{"compound": "La-substituted Pbca HfO2 (antipolar orthorhombic), La/(all cations) = 12.5%, compensating O vacancy site fraction = 3.12%", "system": "polar-phase (111) in-plane lattice, ε∥ = 0%, this phase in its lowest-energy epitaxial orientation, single quasirandom Hf28La4O62 supercell", "method": "r²SCAN+rVV10", "average AIM (Bader) charge of La [e]": 2.15, "average AIM (Bader) charge of Hf [e]": 2.72, "average AIM (Bader) charge of O [e]": -1.37}